Simulation summary

[LAK ΔSCF on r2SCAN geometries] amorphous In-Ga-Zn oxide (In:Ga:Zn = 5:1:3), nearest metal to an H on metal at an O vacancy holding one H (charge -1; with two electrons trapped on metals) (remark: not checked against measurements; a learned potential made the glass; without the cell's charged background, about 0.2 eV higher per unit of positive charge; most sites may ionize in a larger cell; most sites are probably less stable than at charge +1): In 3d ⟨ΔE_b⟩ over 5 In sites (zero at the mean In binding energy of the film without defects) = -0.18 eV, In 3d BE shift vs. the defect-free film's In mean (lowest of 5 In sites) = -0.45 eV, highest indium 3d binding-energy shift among the 5 sites occupied by indium, with that element's mean in the defect-free film taken as zero = 0.10 eV, Zn 2p ⟨ΔE_b⟩ over 10 Zn sites (zero at the mean Zn binding energy of the film without defects) = -0.17 eV, Zn 2p BE shift vs. the defect-free film's Zn mean (lowest of 10 Zn sites) = -0.66 eV, highest zinc 2p binding-energy shift among the 10 sites occupied by zinc, with that element's mean in the defect-free film taken as zero = 0.66 eV
[rev-vdW-DF2] reaction RuCp2* + O* → Ru(cyclo[CCHCHCHCH])(Cp)* + OH* on Ru(0001) precovered with 10.1 O per nm², slab area 1.59 × 10⁻¹⁴ cm² per cell (remark: the barrier may be too high, as the path starts above the reactants' lowest state): ZPE difference between transition state and initial state = -0.13 eV
[r2SCAN ΔSCF] α-Al2O3 (space group R-3c), Ca on Al's site next to a vacancy of Al, charge -2, atom: Ca with 7 O at 2.12 to 2.89 Å, part of the defect (remark: such values missed their lab check, which had only other elements): Ca 2p core-level shift with respect to Ca_Al in the -1 charge state = 0.68 eV, Ca 2p BE shift due to initial-state effects, relative to the Ca-on-Al defect at q = -1 = 0.74 eV, core-hole screening contribution to the Ca 2p binding-energy shift with respect to substitutional Ca_Al with charge -1 = -0.06 eV
[r2SCAN] amorphous InGaZnO_x (In/Ga/Zn molar ratio 1/2/1), Ga atom (bonded to 4 O; 3.93 Å from the defect) at an O vacancy with one H 3.3 Å away (charge -1; as H on metal; the missing O was bonded to 2 Ga and 1 Zn; the metals nearest to the vacant site are In at 1.5 Å, Ga at 1.8 Å, Zn at 2.1 Å, In at 3.2 Å and Ga at 3.3 Å) (remark: not checked against measurements; a learned potential made the glass; metals trap two of the electrons, and in HSE06 such forms are almost never as stable as charge +1; without the cell's charged background, about 0.2 eV higher per unit of positive charge; with the core hole its sign may differ): initial-state contribution to the Ga 1s binding energy shift from the average over Ga atoms in the defect-free film = 0.23 eV, initial-state Ga 1s core-level binding energy shift relative to the same atom in the defect-free structure = 0.04 eV
[HSE06 on r2SCAN geometries] amorphous In-Ga oxide (In:Ga = 1:2), In atom (bonded to 5 O; to 6 O without the defect; 2.30 Å from the defect) at an O vacancy with one H 2.7 Å away (charge -1; as H on metal; the missing O was bonded to 1 In and 2 Ga; the metals nearest to the vacant site are Ga at 0.8 Å, In at 2.3 Å, Ga at 2.8 Å, Ga at 3.2 Å and Ga at 3.5 Å) (remark: such values missed their lab check, which had only other elements; a learned potential made the glass; metals trap two of the electrons, and in HSE06 such forms are almost never as stable as charge +1; the sign means little, as η is near 1): ¹¹⁵In NMR quadrupolar coupling parameter C_Q = -164 MHz
[rev-vdW-DF2] CH3C(C)CH3 on Al/Ru-terminated RuAl(110) (remark: this method missed its lab check): E_form using CH4 gas and H2 gas as references = 2.68 eV
[transition-state theory on HSE06-D3(BJ)//r2SCAN+rVV10] otherwise H-covered Si(111), reaction Si3H8(g) → SiH(SiH3)2* + H* (dissociative adsorption) at two neighbouring top atoms (bare Si and bare Si), 1.15 nm² cell (remark: r2SCAN+rVV10 missed its lab check on barriers; a lower path may exist): log₁₀ of the first-order rate constant for reaction from the adsorbed state, in s⁻¹, at 800 °C = 12.1, log₁₀ of the first-order rate constant for reaction from the adsorbed state, in s⁻¹, at 1000 °C = 12.2
[PBEsol] diffusive transport of indium along the Σ3[1-10](112) symmetric tilt GB in molybdenum (bcc) (remark: the same calculation in r2SCAN missed its lab check): segregation energy relative to the most stable site in bulk Mo (negative = favourable) = -0.20 eV
[TASK on r2SCAN+rVV10 geometries] shorted capacitor of wurtzite Al0.67Sc0.33N (0001) on Pt(111) and under Ti(0001), 8 cation planes thick, ordered alloy with zigzag chains of the rarer cation, fcc Pt and hcp Ti strained to fit the film, single domain, polarized toward the top interface (remark: the same calculation in HSE06 missed its lab check; an electrode reconstructed; an interface reacted): φ_Bn at the interface where P points from the electrode into the film = 1.97 eV, φ_Bn at the interface where P points from the film into the electrode = 1.20 eV, hole barrier height for polarization directed away from the interface = 1.65 eV, Schottky barrier for holes Φ_Bp (P toward the contact) = 2.42 eV
[DD-PBE0 on HSE06 geometries] 4H-SiC, Mg substituting for Si neighboring N substituting for C, 4H polytype, charge +1, spin 1, on the hexagonal site of C and the quasi-cubic site of Si, about Cs symmetry, nucleus: Si with 4 C at 1.85 to 1.88 Å, 1.85 Å from the atom with the most spin, mean of 2 alike, the lower in isotropic coupling's size of 2 such: N↑ − N↓ in the atom's Voronoi cell = 0.005 electrons
[r2SCAN ΔSCF on HSE06 geometries] Si0.75Ge0.25(001) channel strained to Si with HfO2/SiO2 as gate dielectric, O atom (bonded to 2 Si at 1.63 to 1.64 Å with an angle of 143°; 4.3 Å from the defect's centre; 0.6 Å into the amorphous SiO2 from the Si0.75Ge0.25/SiO2 interface at the channel's upper face) at a Si vacancy with added H (charge 0; spin moment 1 μB; 2.7 Å into the Si0.75Ge0.25 from the Si0.75Ge0.25/SiO2 interface at the channel's upper face) in a stack (remark: atoms' shifts narrowly missed their lab check; one small model of the interface; the alloy is an ordered stand-in; the mean of any spin-split line): O 1s core-level shift (CLS) referenced to the same atom in the defect-free cell = -0.01 eV
[DD-PBE0 on HSE06 geometries] monoclinic HfO2, S substituting for O neighboring a vacant O site, charge -1, spin 1/2, on the O site with 3 Hf at a mean 2.08 Å and the O site with 3 Hf at a mean 2.08 Å, about C1 symmetry, nucleus: O with 4 Hf at 2.14 to 2.26 Å, 2.14 Å from the atom with the most spin (remark: this charge is never the stable one; the sign means little, as η is near 1): oxygen-17 quadrupole coupling constant (QCC) = 0.27 MHz
[r2SCAN+rVV10] pyridine adsorbed on α-cristobalite SiO2(101) with 4.9 Cl per nm², molecularly adsorbed at 0.61 per nm²: total Bader charge summed over the adsorbate atoms, net of nuclear charge = 0.01 e, E_vac(after adsorption) − E_vac(before adsorption) = -0.40 eV
[r2SCAN] vacancy-compensated Ga-doped Pca2₁ ZrO2, Ga on 6.25% of cation sites and vacancies on 1.56% of O sites, (001) layer under equibiaxial strain of 0%, one Zr30Ga2O63 special quasi-random cell, domain-wall-free switching through Pbcm with oxygen displaced across the cation layers (remark: not checked against measurements): energy barrier for polarization reversal = 143.3 meV per formula unit, relative energy of the reversed state (initial state = 0, dopants not redistributed) = 9.6 meV per formula unit, P_s along c (ΔP/2) = 73.1 μC/cm2
[LAK with a full core hole on r2SCAN geometries] amorphous oxide of In and Zn in the atomic ratio 1:1, O atom (of a hydroxyl; neighbours Zn at 1.98 Å (which has 4 O), In at 2.15 Å (5 O), Zn at 2.20 Å (4 O); H at 1.004 Å; 1.0 Å from the defect) at interstitial H (charge +1; as a hydroxyl; nearest metals Zn at 2.5 Å, Zn at 2.5 Å, In at 2.6 Å, Zn at 2.9 Å and Zn at 2.9 Å), 1 eV line broadening, absolute energy scale set by the measured peak of ZnO (remark: not checked against measurements; a learned potential made the glass): cross section at the 1st of 2 maxima in the O K-edge NEXAFS spectrum = 1.52 Mb, O K-edge absorption cross section at the 2nd of 2 peaks = 0.45 Mb
[r2SCAN] amorphous oxide of In and Ga in the atomic ratio 2:1, Ga atom (neighbours O at 1.82, 1.85 and 1.86 Å; H at 1.57 Å; nearest metal Ga at 3.14 Å; 1.57 Å from the defect) at an O vacancy holding one H (charge -1; as H on metal; the missing O was bonded to 1 In and 2 Ga; nearest metals In at 1.7 Å, Ga at 1.9 Å, Ga at 2.4 Å, In at 3.2 Å and Ga at 3.4 Å) (remark: not checked against measurements; a learned potential made the glass; it may ionize in a larger cell; metals trap two of the electrons, and in HSE06 such forms are almost never as stable as charge +1; without the cell's charged background, about 0.2 eV higher per unit of positive charge; with the core hole its sign may differ): initial-state contribution to the Ga 1s binding energy shift from the average over Ga atoms in the defect-free film = -0.16 eV, initial-state Ga 1s core-level binding energy shift relative to the same atom in the defect-free structure = -0.05 eV
[LAK on r2SCAN geometries] amorphous oxide of Ga and Zn in the atomic ratio 2:1, Ga atom (bonded to 4 O; 3.28 Å from the defect) at an O vacancy holding one H (charge +1; as H on metal; the missing O was bonded to 2 Ga and 2 Zn; nearest metals Ga at 1.7 Å, Ga at 2.2 Å, Zn at 2.5 Å, Zn at 2.5 Å and Zn at 2.9 Å) (remark: such values missed their lab check; a learned potential made the glass; the sign means little, as η is near 1): C_Q(⁷¹Ga) = -11.5 MHz
[HSE06 on r2SCAN geometries] InP (space group F-43m), Al_In at the In core of the 30° Shockley partial dislocation, Burgers vector 1/6⟨112⟩, line along ⟨110⟩, glide plane (111), core structure: glide set, with its core atoms paired along the line, one defect per 16.7 Å of line (remark: the same calculation in r2SCAN missed its lab check in Si): defect–dislocation binding energy for q = 0, positive for attraction = 0.14 eV
[LAK] N on O's site in a stack of monoclinic HfO2(001) between TiN(111) electrodes, 8.4 Å from the electrode's outer plane at interface 1, in the monoclinic HfO2, at a site bonded to 3 Hf, 6.3×10¹³ per cm² (remark: one site in one model): number of electrons transferred from the defect to the electrode (Bader) = 0.04, nitrogen Bader charge = -1.71 e
[HSE06 ΔSCF on r2SCAN geometries] CuAu-I ordered InGaAs2 (space group P-4m2), Te on As's site, In and Ga in alternate (001) planes (the real alloy is mostly random), charge +1, atom: As with 2 Ga at 2.48 Å and 2 In at 2.61 to 2.64 Å, 4.2 Å from the defect (remark: such values missed their lab check; one k-point can split like atoms by about 0.3 eV): As 3d core-electron binding energy shift (ΔCEBE) relative to the pristine lattice = 0.26 eV
[r2SCAN ΔSCF on r2SCAN+rVV10 geometries] clean GaAs(110), S atom (in SH; bonded to H, and to Ga of the surface) of the adsorbed product of the step H2S → SH* + H* (H2S dissociates at a bond to H), adsorbed at an areal density of 0.74/nm² (remark: its lab check passed, but had no case like this; the product may have lower forms): S 2p3/2 core-level binding energy (CLBE, from the surface's pre-adsorption vacuum level, aligned to one measured peak) = 166.32 eV
[RPBE//r2SCAN+rVV10] bare wurtzite ZnO(10-10), etch step SF4(g) → F (on 2 Zn) + SF3 (on 1 O) (SF4 breaking its S-F bond), 1.34 nm² cell (remark: not checked against measurements; a barrierless path may exist; the path starts from an adduct; the saddle covers only a later part of the step; the saddle covers only part of the step): reverse barrier height = 0.06 eV
[PBEsol ΔSCF on r2SCAN+rVV10 geometries] hydroxylated hexagonal La2O3(0001) (10.0 OH/nm²), surface O atom (bonded to H and La, and to Al of the adsorbate; 1.1 Å above the adsorbate-free surface's top heavy atom) beside the adsorbed product of the step O-H* + O-AlMe(OiPr)* → (O)2Al(OiPr)* + CH4 (earlier: AlMe2(OiPr) monomer binds at O-H and loses Me as CH4), adsorbed at an areal density of 0.83/nm² (remark: its lab check passed, but had no case like this; one of several forms of this termination; the surface is metastable, as it has a lower form; the substrate's O line converged slowly; the product may have lower forms; a little less sure, as it converged slowly): O 1s binding energy shift relative to the substrate peak = 3.27 eV
[PBEsol on HSE06 geometries] Si2N2O (space group Cmc21), Cr substituting for Si, charge -2, spin 2, about C1 symmetry, nucleus: Si with 1 O at 1.65 Å and 3 N at 1.65 to 1.76 Å, 3.03 Å from the atom with the most spin (remark: the isotropic part lacks core polarization): ²⁹Si a_iso = -6.81 MHz, ²⁹Si dipolar hyperfine coupling T (A∥ = a_iso + 2T) = -0.43 MHz